{"compound": "Al(dmap)(CH3)2 adsorbed on Al/Cu-terminated η2-CuAl(001) (axes b < c < a)", "system": "dmap: 1-dimethylamino-2-propoxide", "method": "rev-vdW-DF2", "ZPE change on adsorption [eV]": 0.02, "sum of net atomic Bader charges over the adsorbate [e]": -0.55, "adsorbate-induced work function change, one adsorbate per 1.48 nm² [eV]": -0.92, "top harmonic vibrational frequency of the adsorbed species [cm^-1]": 3032}
{"compound": "solid Au(C12H27P)(C6H9) (C12H27P has SMILES CC(C)(C)P(C(C)(C)C)C(C)(C)C, C6H9 has SMILES [C-]#CC(C)(C)C)", "system": "molecular crystal, Pna2₁ symmetry, Z = 4 per primitive cell", "method": "r²SCAN+rVV10//rev-vdW-DF2", "remark": "the same calculation in rev-vdW-DF2 missed its lab check on differences between like compounds", "ΔE_sub (static, no vibrations) [kJ mol⁻¹]": 150.2, "ΔH_subl at T = 298 K [kJ mol⁻¹]": 146.8}
{"compound": "Ti", "space_group": "P63/mmc", "system": "free-standing 3.94 nm thick (0001) film, 17 atomic layers, 300 K, current along [11-20], by projection on atomic spheres", "method": "DFT (r2SCAN)", "remark": "magnetic here, unlike the bulk, perhaps spuriously; functionals differ widely on its moments", "fraction of the ballistic conductance carried by layer 1 from the top [%]": 5.6, "fraction of the ballistic conductance carried by layer 2 from the top [%]": 5.6, "fraction of the ballistic conductance carried by layer 3 from the top [%]": 6.0, "fraction of the ballistic conductance carried by layer 4 from the top [%]": 5.7, "fraction of the ballistic conductance carried by layer 5 from the top [%]": 6.2, "fraction of the ballistic conductance carried by layer 6 from the top [%]": 6.1}
{"compound": "transition state for gas-phase ligand exchange between WH(O)2Cl and SiH4 to give WH2(O)2 and SiH3Cl", "system": "along the singlet reaction coordinate", "method": "ωB97X-D3(BJ)", "distance between the W and Cl atoms of the bond being broken [Å]": 2.51, "Mayer bond order (MBO) of the W–Cl bond being broken": 0.54, "distance between the Si and H atoms of the bond being broken [Å]": 1.70, "Mayer bond order (MBO) of the Si–H bond being broken": 0.45, "length of the forming W–H bond [Å]": 1.81, "Mayer bond order of the incipient W···H bond": 0.46}
{"compound": "Si0.5Ge0.5(100)-(2×1) with the single dangling bond of every dimer atom passivated by H", "system": "band of the bend of GeH bonded to three Si (2 modes per cell) at the reacting site after the step Si-H* + Hf(NEtMe)4 → Si-Hf(NEtMe)3* + HNEtMe, 1.2 nm² surface cell", "method": "rev-vdW-DF2", "remark": "not checked against measurements; one random arrangement of the alloy; the product may have lower forms", "absolute IR intensity A per cell (E-field perpendicular to the surface) [km/mol]": 0.5}
{"compound": "(Ba, W) co-doped monoclinic ZrO2 (P21/c) with 3.12% Ba and 3.12% W on the cation sites", "system": "relaxed lattice parameters and positions (zero stress), one Zr30BaWO64 SQS, no configurational averaging", "method": "r²SCAN+rVV10", "Bader charge of Ba (average) [e]": 1.53, "Bader charge of Zr (average) [e]": 2.68, "Bader charge of W (average) [e]": 3.13, "Bader charge of O (average) [e]": -1.33}
{"compound": "amorphous In-Ga-Zn-O (In:Ga:Zn = 3:2:1)", "system": "O atom (bonded to 2 In and 2 Ga; to 1 In and 2 Ga without the defect; 3.26 Å from the defect) at an O vacancy holding one H (charge -1; as H on metal; the missing O was bonded to 1 In, 1 Ga and 1 Zn; nearest metals In at 1.9 Å, Ga at 2.0 Å, Zn at 2.4 Å, In at 2.5 Å and Ga at 3.0 Å)", "method": "DFT (r2SCAN)", "remark": "such values missed their lab check; a learned potential made the glass; it may ionize in a larger cell; metals trap two of the electrons, and in HSE06 such forms are almost never as stable as charge +1; includes a lasting rearrangement of the glass", "¹⁷O quadrupolar coupling constant C_Q [MHz]": 2.32, "η (EFG)": 0.41}
{"compound": "rutile SnO2", "space_group": "P42/mnm", "system": "Ag on Sn's site, charge 0, spin 1/2, about C2h symmetry, nucleus: O with 2 Sn at 2.02 Å and 1 Ag at 2.17 Å, 2.17 Å from the atom with the most spin, mean of 2 alike", "method": "hybrid DFT (HSE06)", "principal component of A(¹⁷O) with the smallest absolute value [MHz]": -35.7, "¹⁷O A-tensor eigenvalue of intermediate magnitude [MHz]": -36.8, "¹⁷O A-tensor eigenvalue of largest magnitude [MHz]": -152, "core contribution to the ¹⁷O Fermi contact term [MHz]": 32.3}
{"compound": "elementary step Si2H6* → 2 SiH3* on a NiSi(111) slab exposing both Ni and Si and precovered with 2.6 PF3/nm²", "system": "supercell area of 1.16 nm²", "method": "harmonic transition-state theory on r²SCAN+rVV10//rev-vdW-DF2", "remark": "the same calculation in rev-vdW-DF2 missed its lab check on clean surfaces' barriers; the surface itself rearranges; the layer rearranges into a higher form than its reference, and a lower one may exist", "log10 k_f(200 °C) in s⁻¹": 5.0, "log10 k_f(300 °C) in s⁻¹": 6.0, "log10 k_f(400 °C) in s⁻¹": 6.7, "lg(k_rev/s⁻¹) at 300 °C, site-normalised, unit coverages": -7.7}
{"compound": "MgZnO2 (Pmc21) with 12.5% of the Mg sites occupied by Ge (2.6×10²¹ cm⁻³)", "system": "long-range-ordered alloy, regularly spaced neutral dopants, constrained to the pristine r2SCAN cell, no SO coupling", "method": "HSE06 on r²SCAN geometries", "remark": "not checked against measurements", "calculated undoped host band gap [eV]": 3.845}
{"compound": "gallium zinc oxide (amorphous, 1 Ga per 2 Zn)", "system": "O atom (bonded to 1 Ga and 3 Zn; 3.09 Å from the defect) at an O vacancy (charge 0; the missing O was bonded to 2 Ga and 1 Zn; nearest metals Zn at 1.5 Å, Ga at 1.9 Å, Ga at 2.4 Å, Ga at 2.9 Å and Zn at 3.2 Å)", "method": "LAK on r²SCAN geometries", "remark": "such values missed their lab check; a learned potential made the glass; includes a lasting rearrangement of the glass", "¹⁷O quadrupolar coupling constant C_Q [MHz]": -2.27}
{"compound": "amorphous In-Ga-Zn oxide (In:Ga:Zn = 4:1:1)", "system": "defect-free", "method": "HSE06 on r²SCAN geometries", "remark": "such values missed their lab check, which had only other elements; a learned potential made the glass", "mean absolute ¹¹⁵In quadrupolar coupling constant C_Q averaged over 7 quenched samples [MHz]": 210, "mean ¹¹⁵In NQCC magnitude (C_Q, lowest of 7 quenched configurations) [MHz]": 195, "mean absolute ¹¹⁵In quadrupolar coupling constant C_Q (maximum of 7 quenched samples) [MHz]": 225, "1σ scatter of the mean quadrupole coupling constant magnitude C_Q of ¹¹⁵In over 7 quenched samples [MHz]": 10}
{"compound": "Ta2N (tantalum heminitride)", "space_group": "P-31m", "system": "one S atom captured by the Ta monovacancy, S at Ta vacancy, 5 Ta and 1 N neighbours, host N displaced off lattice sites, vacancy formation included, S2 gas and elemental Ta references", "method": "DFT (r2SCAN)", "remark": "not checked against measurements", "solution energy E_sol excluding zero-point energy [eV]": 1.69, "ZPE-corrected solution energy [eV]": 1.74}
{"compound": "γ-InSe (R3m) doped with As on 6.25% of the Se sites (1.1×10²¹ cm⁻³)", "system": "bulk layered material, dopants in the neutral charge state, periodically repeated, on the site beside 3 In below the midplane of its layer (along z), pristine-host r2SCAN+rVV10 cell, 3m point symmetry, without SOC", "method": "LAK on r²SCAN+rVV10 geometries", "remark": "the same calculation in HSE06 missed its lab check; another form is close in energy, and other methods may prefer it", "c-axis optical mass m*_opt (undoped host, rigid bands, same hole concentration) [m₀]": 0.335, "Drude optical mass transverse to c for the rigid valence bands of the undoped host with the same number of holes [m₀]": 1.39}
{"compound": "alpha-Ga2O3", "space_group": "R-3c", "system": "interstitial Si, charge +4, no free-carrier scattering, averaged over directions", "method": "r²SCAN + T-matrix and Boltzmann transport", "remark": "this method missed its lab check on dopants that give free carriers; the defect's scattering is probably a little low", "concentration of defects at which the phonon thermal conductivity at 300 K falls by 10% [cm⁻³]": 2.3e+19, "concentration of defects at which the phonon thermal conductivity at 300 K falls by 50% [cm⁻³]": 3.8e+20}
{"compound": "indium gallium oxide (amorphous, 1 In per 5 Ga)", "system": "O atom (neighbours Ga at 1.82 Å (which has 4 O), Ga at 1.89 Å (4 O), Ga at 2.12 Å (5 O); 2.59 Å from the defect) at an O vacancy (charge 0; the missing O was bonded to 3 Ga; nearest metals Ga at 1.4 Å, Ga at 1.7 Å, Ga at 2.1 Å, Ga at 3.1 Å and Ga at 3.6 Å)", "method": "DFT (r2SCAN)", "remark": "such values missed their lab check; a learned potential made the glass", "¹⁷O quadrupolar coupling constant C_Q [MHz]": 5.33, "η (EFG)": 0.66}
{"compound": "Nb_n (n = 3) on O-precovered Ru(0001) (¼ ML O in hcp hollows, 2×2 periodicity)", "system": "minimum-energy geometry found, adsorbate–surface reaction allowed", "method": "RPBE", "remark": "the same calculation in r2SCAN+rVV10 missed its lab check; it reacts with the surface, and a lower structure may well be missing; a larger cell may hold a lower, longer shape", "−E_form per atom of the adsorbed cluster, relative to isolated adatoms (positive = stable) [eV]": 0.75, "E_f/atom, referenced to the bulk metal [eV]": -1.63, "cluster binding energy per atom with respect to atoms in vacuum (> 0 if bound) [eV]": 8.02}
{"compound": "NiSi2", "space_group": "Fm-3m", "system": "In migration by the interstitial mechanism", "method": "DFT (r2SCAN)", "QTAIM (Bader) net atomic charge of In at the saddle point [e]": 0.54, "magnetic moment of In at the transition state [Bohr magnetons]": 0, "V_rel (saddle point) [Å³]": 34.5, "d_min(In-Ni) at the TS [Å]": 2.41, "d_min(In-Si) at the TS [Å]": 2.52}
{"compound": "amorphous In-Ga-Zn-O (In:Ga:Zn = 5:1:3)", "system": "Zn atom (bonded to 4 O; 2.63 Å from the defect) at interstitial H (charge -1; as H on metal; nearest metals In at 2.0 Å, In at 2.0 Å, Zn at 2.6 Å, Zn at 3.0 Å and Ga at 3.2 Å)", "method": "DFT (r2SCAN)", "remark": "such values missed their lab check; a learned potential made the glass; usually not the lowest form at this charge", "⁶⁷Zn quadrupole coupling C_Q (eQV_zz/h) [MHz]": 14.5, "η (EFG)": 0.50}
{"compound": "4H-carborundum", "space_group": "P63mc", "system": "Pd_Si, 4H polytype, charge +1, spin 1/2, on the hexagonal site of Si, about C3v symmetry, nucleus: C with 3 Si at 1.86 Å and 1 Pd at 2.09 Å, with the most spin", "method": "hybrid DFT (HSE06)", "¹³C hyperfine tensor eigenvalue with the smallest absolute value [MHz]": 23.1, "A(¹³C) principal value (second largest in magnitude) [MHz]": 23.1, "¹³C hyperfine tensor eigenvalue with the largest absolute value [MHz]": 124, "core contribution to A_iso(¹³C) [MHz]": -38.7}
{"compound": "Al2O3 (amorphous, 7.2 surface OH per nm²)", "system": "N atom (bonded to C and W; accepting an H bond from O) of intact adsorbed W(NtBu)2(NMe2)2, θ = 0.45 nm⁻²", "method": "PBEsol ΔSCF on r²SCAN+rVV10 geometries", "remark": "not checked against measurements; one small patch, and a learned potential made the glass; the surface is metastable, as it has a lower form; at best metastable, as a reacted form is lower", "core-level N 1s binding-energy shift (relative to N bonded to C and W in gaseous W(NtBu)2(NMe2)2) [eV]": 0.20}
{"compound": "a regular Si-N bond near the interface of nitrided SiO2 on Si(001)", "system": "1.5 Å into the amorphous SiO2 from interface 1, total charge 0, reaction: Si-N + NH3 → Si-NH2 + H-N", "method": "r²SCAN+rVV10", "remark": "one path at one site in one model; the bonds that change differ from those named; not checked against measurements", "initial-state energy on the reaction path, measured from the bare neutral site and isolated NH3 [eV]": 1.13, "apparent activation energy relative to the separated neutral site and gas-phase NH3 [eV]": 1.87, "E_FS relative to neutral site + NH3(g) [eV]": 1.63}
{"compound": "ZB indium monophosphide", "system": "hafnium diffusing interstitially, path: the lowest for long-range travel, charge +2", "method": "hybrid DFT (HSE06)", "migration barrier [eV]": 1.39}
{"compound": "bare Co(0001)", "system": "C atom (bonded to H and 2 C; one of 5 alike) of intact adsorbed MgCp2, coverage 1.19 per nm²", "method": "RPBE ΔSCF on r²SCAN+rVV10 geometries", "remark": "its lab check passed, but had no case like this; partly dissociated, with a bond stretched by over 18%; at best metastable, as a reacted form is lower", "C 1s BE (vs. E_F, one-point calibration to experiment) [eV]": 284.16}